First-principles data

Compound; System; Method; Remark; Result
Au(100) + 0.7 Br/nm² (adsorbed on the bare surface); reaction 1/2 Br2(g) → Br(surface), simulation cell with a 1.34 nm² cross-section parallel to the surface; r2SCAN+rVV10; this method missed its lab check; mean reaction energy (from zero up to this coverage) -1.54 eV
Mo(110), with half a layer of O in threefold hollows (2×1); Hf atom (bonded to 4 Br, and to 2 O of the surface) of intact adsorbed HfBr4, coverage 0.89 per nm²; PBEsol ΔSCF on r2SCAN+rVV10 geometries; "not checked against measurements; partly dissociated, with a bond stretched by over 18%; less sure for a transition metal in a compound"; core-level Hf 4f7/2 binding-energy shift (relative to Hf bonded to 4 Br in gaseous HfBr4, after adding the adsorbate-free surface's work function) -2.29 eV
Al2O3 film on the In0.5Ga0.5As(110) substrate; mean line of the regular Al atoms inside the amorphous Al2O3 in a stack; r2SCAN ΔSCF on HSE06 geometries; "one small model of the interface; the alloy is an ordered stand-in"; core-level Al 2p binding energy (from the valence band maximum of In0.5Ga0.5As, calibrated to one measured line) 75.69 eV
oxygen vacancy with incorporated nitrogen near the interface between amorphous Al2O3 and the amorphous InGaZn4O7 beneath it; at a depth of 0.2 Å in amorphous InGaZn4O7 from interface 2; hybrid DFT (HSE06); "one site in one model; not checked against measurements"; "binding energy (positive if bound) relative to a free N atom (charge +1 before and after) 2.98 eV; binding energy (positive if bound) relative to a free N atom (charge 0 before and after) 4.00 eV; binding energy (positive if bound) relative to a free N atom (Fermi level at the CBM of amorphous InGaZn4O7) 4.79 eV"
amorphous In-Zn-O with In:Zn = 2:1; "In atom (bonded to 5 O; 3.51 Å from the defect) at an O vacancy holding two H (charge +2; as one H on metal and a hydroxyl; the missing O was bonded to 4 In; nearest metals In at 2.1 Å, In at 2.2 Å, In at 2.7 Å, In at 3.1 Å and In at 3.5 Å)"; LAK on r2SCAN geometries; "such values missed their lab check, which had only other elements; a learned potential made the glass"; quadrupole coupling C_Q of ¹¹⁵In 331 MHz
Al_ad on Al/Rh-terminated RhAl(110) (CsCl type); without surface reconstruction; r2SCAN + transition-state theory with r2SCAN vibrations; "this method missed its lab check on pure metals' adatoms; uses lower magnetic states in which it wasn't relaxed"; "log10 of the defect's own diffusion coefficient in cm²/s at 300 °C (across [001]) -8.9; log10 of the surface mass-transport diffusivity δD in cm³/s at 100 °C (across [001], stoichiometric crystal) -32.1; log10 of the surface mass-transport diffusivity δD in cm³/s at 300 °C (across [001], stoichiometric crystal) -24.5; log10 of the surface mass-transport diffusivity δD in cm³/s at 400 °C (across [001], stoichiometric crystal) -22.4"
TiO2 in the rutile structure with Ti partially replaced by In and Sb (2 and 2, respectively, in 8 formula units); lowest-energy config. found, stress = 0, SG C2/m; r2SCAN+rVV10; not checked against measurements; "effective coordination number of In 6; largest displacement of In from its ideal site 0.00 Å; mean bond length of Sb 1.985 Å; shortest bond of Sb 1.971 Å; effective coordination number of Sb 6; largest displacement of Sb from its ideal site 0.00 Å"
an intermediate of the gas-phase ligand exchange MoO2Cl2 + AlH3 → MoH(O)2Cl + AlH2Cl; singlet, with both the old and the new bonds; ωB97X-D3(BJ); -; "Mo-Cl distance (bond that the reaction breaks) 2.51 Å; Mo-Cl Mayer bond order (bond that the reaction breaks) 0.55; Al-H distance (bond that the reaction breaks) 1.72 Å; Al-H Mayer bond order (bond that the reaction breaks) 0.39; Mo-H distance (bond that the reaction forms) 1.82 Å; Mo-H Mayer bond order (bond that the reaction forms) 0.51"
Ta_5 cluster on monolayer WSe2; best structure from the search, no reaction with the substrate; r2SCAN+rVV10; "this method missed its lab check; rests on an intact structure that is metastable against reacting with the surface; the program warned about an electronic state"; "binding energy per atom against isolated adatoms (positive if bound) 3.07 eV; energy to detach one atom as an isolated adatom 4.31 eV; energy per atom relative to the bulk metal 3.25 eV; binding energy per atom against free atoms (positive if bound) 5.05 eV; energy to split into adsorbed clusters of 3 and 2 atoms 6.08 eV"
amorphous In-Ga-O with In:Ga = 1:2; "O atom (neighbours Ga at 1.80 Å (which has 3 O), Ga at 1.84 Å (4 O), In at 2.17 Å (6 O); 3.1 Å from the defect) at an O vacancy (charge +1; the missing O was bonded to 1 In and 3 Ga; nearest metals Ga at 1.8 Å, Ga at 1.8 Å, Ga at 2.3 Å, In at 2.8 Å and Ga at 3.1 Å)"; LAK on r2SCAN geometries; "a learned potential made the glass; this form is never the stable one in HSE06"; "net s spin on the atom (in its PAW sphere) 0.005 electrons; net p spin on the atom (in its PAW sphere) 0.038 electrons"
gas-phase reaction Hf(CH3)2Cp2 + HOSiH2OSiH2OH → Hf(OSiH2OSiH2OH)(CH3)Cp2 + CH4; "second reactant: a molecular model of a pair of neighbouring silanols; surface modeled: silica"; transition-state theory with Eckart tunneling on r2SCAN-D4//ωB97X-D3(BJ); "not checked against measurements; a proton relay through the neighboring OH wasn't searched, and can be far lower"; "log10 of the rate constant in cm³ molecule⁻¹ s⁻¹ (100 °C, high-pressure limit) -17.3; log10 of the rate constant in cm³ molecule⁻¹ s⁻¹ (200 °C, high-pressure limit) -17.4; log10 of the rate constant in cm³ molecule⁻¹ s⁻¹ (300 °C, high-pressure limit) -17.4; log10 of the rate constant in cm³ molecule⁻¹ s⁻¹ (400 °C, high-pressure limit) -17.5"
2-atom Au cluster on a θ-TaN(0001) slab whose next N plane is replaced entirely by NH; best structure from the search, no reaction with the substrate; RPBE; "the same calculation in r2SCAN+rVV10 missed its lab check; an idealized termination"; "binding energy per atom against isolated adatoms (positive if bound) 0.47 eV; energy to detach one atom as an isolated adatom 0.94 eV; energy per atom relative to the bulk metal 1.22 eV; binding energy per atom against free atoms (positive if bound) 1.24 eV"